DFT results

Y2S2Te (Immm) by GGA-PBEsol → modulus of rigidity (Hill average) 23.25 GPa, isotropic Young's modulus in the Voigt–Reuss–Hill (VRH) scheme 60.36 GPa, Poisson's ratio from the Hill-averaged bulk and shear moduli 0.298, longitudinal sound velocity vl (polycrystalline) 4.381 km/s, isotropic aggregate VS 2.350 km/s, θD from elastic constants 253.9 K
CuGa2AsTe2 (F222) by GGA-PBEsol (remark: doubtful: it relaxed to a cell whose proportions differ from the given one's by over 8%) → modulus of rigidity (Hill average) 29.33 GPa, isotropic Young's modulus in the Voigt–Reuss–Hill (VRH) scheme 75.70 GPa, second-order elastic constant C11 103.3 GPa, second-order elastic constant C12 29.83 GPa, second-order elastic constant C13 47.18 GPa, second-order elastic constant C33 87.23 GPa
BeCd4Te5 (Imm2) by SevenNet-l3i5 (machine-learned potential) → modulus of rigidity (Hill average) 13.72 GPa, isotropic Young's modulus in the Voigt–Reuss–Hill (VRH) scheme 36.66 GPa, Poisson's ratio from the Hill-averaged bulk and shear moduli 0.337, longitudinal sound velocity vl (polycrystalline) 3.197 km/s, isotropic aggregate VS 1.587 km/s, θD from elastic constants 164.6 K
SrLa2ZrO6 (R3) by SevenNet-0 (machine-learned potential) → modulus of rigidity (Hill average) 41.11 GPa, isotropic Young's modulus in the Voigt–Reuss–Hill (VRH) scheme 108.0 GPa, second-order elastic constant C11 188.3 GPa, second-order elastic constant C12 101.4 GPa, second-order elastic constant C13 60.81 GPa, second-order elastic constant C33 106.0 GPa
SrMgSe2 (R-3m) by PET-MAD-S 1.6 (machine-learned potential) → modulus of rigidity (Hill average) 31.84 GPa, isotropic Young's modulus in the Voigt–Reuss–Hill (VRH) scheme 80.03 GPa, second-order elastic constant C11 91.29 GPa, second-order elastic constant C12 36.18 GPa, second-order elastic constant C13 35.07 GPa, second-order elastic constant C33 98.30 GPa
Pb6SSe5 (C2/m) by MACE-MPA-0 (machine-learned potential) → modulus of rigidity (Hill average) 22.02 GPa, isotropic Young's modulus in the Voigt–Reuss–Hill (VRH) scheme 56.69 GPa, maximum zone-centre phonon frequency ω_max of the modelled cell 204.5 cm^-1, Poisson's ratio from the Hill-averaged bulk and shear moduli 0.287, longitudinal sound velocity vl (polycrystalline) 3.079 km/s, isotropic aggregate VS 1.683 km/s
BaCaCuO3 (C2/m) by SevenNet-l3i5 (machine-learned potential) → modulus of rigidity (Hill average) 45.23 GPa, isotropic Young's modulus in the Voigt–Reuss–Hill (VRH) scheme 116.3 GPa, Poisson's ratio from the Hill-averaged bulk and shear moduli 0.285, longitudinal sound velocity vl (polycrystalline) 5.334 km/s, isotropic aggregate VS 2.923 km/s, θD from elastic constants 392.5 K
AgAlTe2 (I-42d) by r²SCAN → modulus of rigidity (Hill average) 17.79 GPa, isotropic Young's modulus in the Voigt–Reuss–Hill (VRH) scheme 47.44 GPa, second-order elastic constant C11 63.62 GPa, second-order elastic constant C12 38.57 GPa, second-order elastic constant C13 40.52 GPa, second-order elastic constant C33 60.11 GPa
Fe2Pt2Ni3 (C2/m) by MACE-MPA-0 (machine-learned potential) → modulus of rigidity (Hill average) 82.17 GPa, isotropic Young's modulus in the Voigt–Reuss–Hill (VRH) scheme 217.0 GPa, Poisson's ratio from the Hill-averaged bulk and shear moduli 0.320, longitudinal sound velocity vl (polycrystalline) 4.975 km/s, isotropic aggregate VS 2.558 km/s, θD from elastic constants 364.5 K
ScPdSn (P-62m) by PET-OMAD-S (machine-learned potential) → modulus of rigidity (Hill average) 46.81 GPa, isotropic Young's modulus in the Voigt–Reuss–Hill (VRH) scheme 123.0 GPa, second-order elastic constant C11 187.5 GPa, second-order elastic constant C12 77.99 GPa, second-order elastic constant C13 92.44 GPa, second-order elastic constant C33 116.6 GPa
Zn2GeSiAs4 (I-4) by r²SCAN → modulus of rigidity (Hill average) 46.70 GPa, isotropic Young's modulus in the Voigt–Reuss–Hill (VRH) scheme 115.8 GPa, second-order elastic constant C11 117.7 GPa, second-order elastic constant C12 51.36 GPa, second-order elastic constant C13 53.55 GPa, second-order elastic constant C33 115.6 GPa
Sr4NiO6 (R-3c) by GGA-PBEsol → modulus of rigidity (Hill average) 56.81 GPa, isotropic Young's modulus in the Voigt–Reuss–Hill (VRH) scheme 143.7 GPa, second-order elastic constant C11 171.8 GPa, second-order elastic constant C12 65.76 GPa
ZrPdAg (P6_3/mmc) by EAM (force field) → modulus of rigidity (Hill average) 21.93 GPa, isotropic Young's modulus in the Voigt–Reuss–Hill (VRH) scheme 62.60 GPa, second-order elastic constant C11 195.3 GPa, second-order elastic constant C12 153.3 GPa, second-order elastic constant C13 85.28 GPa, second-order elastic constant C33 256.2 GPa
Cd2Hg2ZnSe4S (Cm) by MACE-MPA-0 (machine-learned potential) → modulus of rigidity (Hill average) 14.47 GPa, isotropic Young's modulus in the Voigt–Reuss–Hill (VRH) scheme 38.99 GPa, maximum zone-centre phonon frequency ω_max of the modelled cell 240.5 cm^-1, Cd2Hg2ZnS5–Cd2Hg2ZnSe5 mixing energy (Cm endmembers as reference) 5.572 meV atom⁻¹, Poisson's ratio from the Hill-averaged bulk and shear moduli 0.347, longitudinal sound velocity vl (polycrystalline) 3.179 km/s
Tl2Cu2HfSe4 (C2/m) by PET-OMAD-S (machine-learned potential) → modulus of rigidity (Hill average) 21.07 GPa, isotropic Young's modulus in the Voigt–Reuss–Hill (VRH) scheme 54.58 GPa, Poisson's ratio from the Hill-averaged bulk and shear moduli 0.295, longitudinal sound velocity vl (polycrystalline) 2.912 km/s, isotropic aggregate VS 1.570 km/s, θD from elastic constants 185.5 K
Cu3SbTe4 (Pmn2_1) by PET-MAD-S 1.6 (machine-learned potential) → modulus of rigidity (Hill average) 14.43 GPa, isotropic Young's modulus in the Voigt–Reuss–Hill (VRH) scheme 39.47 GPa, Poisson's ratio from the Hill-averaged bulk and shear moduli 0.367, longitudinal sound velocity vl (polycrystalline) 3.364 km/s, isotropic aggregate VS 1.540 km/s, θD from elastic constants 170.0 K
In5AsSb4 (Cm) by GGA-PBEsol → modulus of rigidity (Hill average) 21.39 GPa, isotropic Young's modulus in the Voigt–Reuss–Hill (VRH) scheme 55.36 GPa, Poisson's ratio from the Hill-averaged bulk and shear moduli 0.294, Vickers hardness HV from an empirical formula 3.230 GPa, longitudinal sound velocity vl (polycrystalline) 3.596 km/s, isotropic aggregate VS 1.942 km/s
Bi2SeSCl2 (Pmc2_1) by PET-OMat-S+D3(BJ) (machine-learned potential) → modulus of rigidity (Hill average) 9.67 GPa, isotropic Young's modulus in the Voigt–Reuss–Hill (VRH) scheme 25.49 GPa, maximum zone-centre phonon frequency ω_max of the modelled cell 269.4 cm^-1, Poisson's ratio from the Hill-averaged bulk and shear moduli 0.319
CoPt2Cu (R3m) by PET-OMat-S (machine-learned potential) → modulus of rigidity (Hill average) 80.72 GPa, isotropic Young's modulus in the Voigt–Reuss–Hill (VRH) scheme 213.4 GPa, second-order elastic constant C11 358.7 GPa, second-order elastic constant C12 146.2 GPa, second-order elastic constant C13 125.0 GPa, second-order elastic constant C33 297.1 GPa
Fe3SnGe (R-3m) by r²SCAN (remark: doubtful) → modulus of rigidity (Hill average) 50.42 GPa, isotropic Young's modulus in the Voigt–Reuss–Hill (VRH) scheme 129.9 GPa, second-order elastic constant C11 214.7 GPa, second-order elastic constant C12 81.29 GPa, second-order elastic constant C13 37.88 GPa, second-order elastic constant C33 185.8 GPa
Ba3CaS4 (Cmmm) by HSE → modulus of rigidity (Hill average) 27.89 GPa, isotropic Young's modulus in the Voigt–Reuss–Hill (VRH) scheme 69.85 GPa, Poisson's ratio from the Hill-averaged bulk and shear moduli 0.252, longitudinal sound velocity vl (polycrystalline) 4.612 km/s, isotropic aggregate VS 2.655 km/s, θD from elastic constants 281.1 K
Fr2KI3 (P-3m1) by GGA-PBEsol → modulus of rigidity (Hill average) 4.64 GPa, isotropic Young's modulus in the Voigt–Reuss–Hill (VRH) scheme 12.14 GPa, second-order elastic constant C11 15.95 GPa, second-order elastic constant C12 5.97 GPa, second-order elastic constant C13 9.18 GPa, second-order elastic constant C33 14.22 GPa
LiCaGaF6 (P312) by GGA-PBEsol → modulus of rigidity (Hill average) 32.98 GPa, isotropic Young's modulus in the Voigt–Reuss–Hill (VRH) scheme 85.07 GPa, second-order elastic constant C11 109.0 GPa, second-order elastic constant C12 44.98 GPa, second-order elastic constant C13 50.49 GPa
CoNi2Zn (I4/mmm) by MACE-MPA-0 (machine-learned potential) → modulus of rigidity (Hill average) 71.57 GPa, isotropic Young's modulus in the Voigt–Reuss–Hill (VRH) scheme 188.6 GPa, second-order elastic constant C11 222.4 GPa, second-order elastic constant C12 121.8 GPa, second-order elastic constant C13 158.1 GPa, second-order elastic constant C33 253.2 GPa